Hf4PtGa (P4/mcc, #124)
functional: r2SCAN meta-GGA
electric field gradient (EFG) Vzz at hafnium nuclei: 12.8 ×10²¹ V/m²
asymmetry parameter of the electric field gradient at Hf: 0.15
magnitude of the Hf quadrupole coupling constant: 1047 MHz
highest nuclear quadrupole resonance frequency of hafnium: 224 MHz
electric field gradient (EFG) Vzz at platinum nuclei: -14.1 ×10²¹ V/m²
asymmetry parameter of the electric field gradient at Pt: 0.00

Rb2BaOsO6 (R-3, #148)
functional: r2SCAN meta-GGA
electric field gradient (EFG) Vzz at osmium nuclei: 0.039 ×10²¹ V/m²
asymmetry parameter of the electric field gradient at Os: 0.00
magnitude of the Os quadrupole coupling constant: 0.815 MHz
highest nuclear quadrupole resonance frequency of osmium: 0.407 MHz

La6IrBr11 (C2/m, #12)
functional: r²SCAN+rVV10
electric field gradient (EFG) Vzz at iridium nuclei: 95.8 ×10²¹ V/m²
asymmetry parameter of the electric field gradient at Ir: 0.09
magnitude of the Ir quadrupole coupling constant: 1891 MHz
highest nuclear quadrupole resonance frequency of iridium: 947 MHz

Ni2PdPt8 (C2/m, #12)
functional: r²SCAN+SOC
magnetocrystalline anisotropy energy per unit volume: 1.80 MJ/m³
E_MAE: 0.90 meV per magnetic atom
magnetic anisotropy field HK: 14 T
magnetic hardness parameter: 4.70
theoretical limit of the magnetic energy product (BH)_max: 20 kJ/m³

Na2V3SeS6 (Amm2)
functional: r2SCAN meta-GGA
a-axis electron effective mass: 0.32 m0
me*[010]: 1.5 m0
c-axis electron effective mass: 2.0 m0

CaHfAu2 (P4/mmm, #123)
functional: r2SCAN meta-GGA
magnitude of the Hf quadrupole coupling constant: 474 MHz
highest nuclear quadrupole resonance frequency of hafnium: 102 MHz
electric field gradient (EFG) Vzz at gold nuclei: -4.27 ×10²¹ V/m²
asymmetry parameter of the electric field gradient at Au: 0.00
magnitude of the Au quadrupole coupling constant: 56.5 MHz
highest nuclear quadrupole resonance frequency of gold: 28.3 MHz

YAgAuSi2 (I-4m2)
functional: r2SCAN meta-GGA
magnitude of the Au quadrupole coupling constant: 142 MHz
highest nuclear quadrupole resonance frequency of gold: 71.1 MHz
electric field gradient (EFG) Vzz at silicon nuclei: -0.80 ×10²¹ V/m²
asymmetry parameter of the electric field gradient at Si: 0.27

titanite-type CaGe2O5 (C2/c), Eu on Ca's site, in the growth that favours it most
functional: r²SCAN with HSE06 band edges
formation energy ΔEf with the Fermi level at the center of the bandgap: -0.47 eV

NaTa3O8 (Ibam, #72), O self-interstitial (O(i)), under the most favorable growth conditions for the defect
functional: r²SCAN with HSE06 band edges
formation energy in the +3 charge state with the Fermi level at the valence band maximum: 0.10 eV

BaHgO2 (R-3m, #166)
functional: r2SCAN meta-GGA
polaronic hole mass: 5.6 m0

SrNb2O6 (strontium metaniobate) (P2_1/c, #14), Li substituting for Sr (Li(Sr)), under the most favorable growth conditions for the defect
functional: r²SCAN with HSE06 band edges
formation energy in the +2 charge state with the Fermi level at the valence band maximum: -0.06 eV

SrIn2N2 (P6_3/mmc, #194), holes
functional: HSE06+SOC
Seebeck coefficient (1e+21 cm⁻³ doping, 300 K): 34 uV/K

La2W3O12 (C2/c), holes
functional: r²SCAN+SOC
remark: The holes are so heavy that they may hop rather than move in bands, which the calculation assumes
maximum power factor divided by relaxation time at 300 K: 8.0 ×10¹⁰ W/(m K² s)
maximum power factor divided by relaxation time at 600 K: 9.9 ×10¹⁰ W/(m K² s)
maximum power factor divided by relaxation time at 900 K: 9.9 ×10¹⁰ W/(m K² s)

CuMgInTe3 (Cm, #8)
functional: r²SCAN+rVV10
rms displacement of In along the a axis at 298 K: 0.128 angstrom
root-mean-square displacement of indium atoms along b at 298 K: 0.129 angstrom
rms thermal displacement of In atoms parallel to c at 298 K: 0.131 angstrom
rms displacement of Te along the a axis at 298 K: 0.120 angstrom
root-mean-square displacement of tellurium atoms along b at 298 K: 0.123 angstrom
rms thermal displacement of Te atoms parallel to c at 298 K: 0.122 angstrom

MgGaF6 (Fm-3m, #225)
functional: r2SCAN meta-GGA
quadratic spin-wave dispersion coefficient: 538 meV Å²
magnetic exchange stiffness (Aex): 1.9 pJ/m

Y2PtGa (P4/mmm, #123)
functional: r2SCAN meta-GGA
electric field gradient (EFG) Vzz at platinum nuclei: -4.36 ×10²¹ V/m²
asymmetry parameter of the electric field gradient at Pt: 0.00

La8IrGe2 (C2/m, #12)
functional: r2SCAN meta-GGA
electric field gradient (EFG) Vzz at iridium nuclei: 10.5 ×10²¹ V/m²
asymmetry parameter of the electric field gradient at Ir: 0.96
magnitude of the Ir quadrupole coupling constant: 207 MHz
highest nuclear quadrupole resonance frequency of iridium: 118 MHz

Ti3Mo2Au (P4/mmm, #123)
functional: r2SCAN meta-GGA
electric field gradient (EFG) Vzz at gold nuclei: -28.6 ×10²¹ V/m²
asymmetry parameter of the electric field gradient at Au: 0.00

RbMg4Mn6O15 (Im-3m, #229)
functional: r2SCAN meta-GGA
Curie point temperature: 350 K
magnetic transition temperature from mean-field theory (MFT): 604 K
Weiss temperature θW: 604 K

BiMgVO5 (P2_1/c, #14), Mo substituting for vanadium (Mo(V)), under the most favorable growth conditions for the defect
functional: r²SCAN with HSE06 band edges
remark: further charges may be stable
formation energy ΔEf with the Fermi level at the center of the bandgap: -0.24 eV

Sr2IrIn6 (P-3m1)
functional: r2SCAN meta-GGA
magnitude of the Ir quadrupole coupling constant: 149 MHz
highest nuclear quadrupole resonance frequency of iridium: 74.3 MHz

MgCu2 (Fd-3m, #227)
functional: optB88-vdW
orientation-averaged shear modulus G: 35.3 GPa
polycrystalline Young's modulus E: 93.8 GPa
Poisson coefficient ν in the isotropic approximation: 0.330
elastic stiffness coefficient c11: 127 GPa
elastic stiffness coefficient c12: 74.6 GPa
elastic stiffness coefficient c13: 74.6 GPa
measured: shear modulus = 36 GPa (Voigt average from measured stiffnesses), C11 = 125 GPa, C12 = 71.7 GPa

TiNi14Sb (P4/mmm)
functional: r²SCAN+SOC
magnetocrystalline anisotropy energy per unit volume: 0.24 MJ/m³
E_MAE: 0.022 meV per magnetic atom
magnetic anisotropy field HK: 1.4 T
magnetic hardness parameter: 1.27
theoretical limit of the magnetic energy product (BH)_max: 37 kJ/m³

LaPd10Pt2 (Fmmm)
functional: r2SCAN meta-GGA
electric field gradient (EFG) Vzz at platinum nuclei: 5.19 ×10²¹ V/m²
asymmetry parameter of the electric field gradient at Pt: 0.35

Nb5Ir4Au (P4/mmm, #123), 197Au Mössbauer spectrum
functional: r2SCAN meta-GGA
gold quadrupole splitting Δ: -2.12 mm/s
electric field gradient (EFG) Vzz at gold nuclei: -20.0 ×10²¹ V/m²
asymmetry parameter of the electric field gradient at Au: 0.00

SrAu2In5 (Immm)
functional: r2SCAN meta-GGA
electric field gradient (EFG) Vzz at gold nuclei: -7.78 ×10²¹ V/m²
asymmetry parameter of the electric field gradient at Au: 0.73

Mg6AuZn2 (P-3m1, #164), 197Au Mössbauer spectrum
functional: r2SCAN meta-GGA
gold quadrupole splitting Δ: 0.47 mm/s
electric field gradient (EFG) Vzz at gold nuclei: 4.44 ×10²¹ V/m²
asymmetry parameter of the electric field gradient at Au: 0.00

Bi4GeTe7 (P-3m1), holes
functional: r²SCAN+SOC
remark: The undoped crystal's own electrons and holes change the coefficient by 10 μV/K or more up to 10¹⁹ per cm³ at 300 K, up to 10²⁰ at 600 K and up to 10²⁰ at 900 K, and the second set's often at heavier doping and lower temperature too. Those values hang on the gap, and on giving electrons and holes the same relaxation time. r2SCAN can close a real gap. HSE06 gives these bands a gap of 0.01 eV
Seebeck coefficient (1e+18 cm⁻³ doping, 600 K): 34 uV/K

Sr4SbSe2 (Cmcm, #63)
functional: HSE06 hybrid DFT
calculated electronic band gap: 0.63 eV

SrAl2SiO3N2 (P2_12_12_1, #19)
functional: r2SCAN meta-GGA
refractive index for polarisation parallel to the a-axis: 1.832
nb: 1.814
refractive index for light polarized along the c axis: 1.802

ScIn(BO3)2 (R-3, #148), Mg substituting for Sc (Mg(Sc)), under the most favorable growth conditions for the defect
functional: r²SCAN with HSE06 band edges
remark: further charges may be stable
formation energy ΔEf with the Fermi level at the center of the bandgap: -0.07 eV

RbAg2SbS4 (P3_221, #154), structure from r2SCAN with the rVV10 vdW correction
functional: G0W0@HSE06
calculated lowest direct bandgap: 2.51 eV